{"compound": "Sr2TiSnO6", "space_group": "I4/m", "system": "+1% biaxial strain in the (001) plane", "method": "PET-MAD-S 1.6 (machine-learned potential)", "mean atomic volume [Å³ per atom]": 13}